DFT results

Compound; Symmetry; System; Method; Result
YGe; P21/m, monoclinic; -; PET-OMat-S (machine-learned potential); volume per atom 23.0 Å³/atom
Si3Se4; C2/m, monoclinic; -; DFT (PBEsol); volume per atom 20.4 Å³/atom
SrCaPb2TeSe2S; Pm; -; evGW0@r2SCAN; theoretical bandgap energy 2.36 eV
CsKAuAs; Ama2; on the lattice of RbKAuAs; DFT (PBEsol); theoretical bandgap energy 1.08 eV